First-principles data

At the VASP (PBE, half hole) level, the F–Si(O)–Si–Br dimer at a strain of +1% shows a Si 2p shift of the right atom of 0.51 eV.
At the VASP (PBE, initial state) level, the F-Si(NH)-Si-Br surface dimer shows a Si 2p shift of the right atom of 0.50 eV.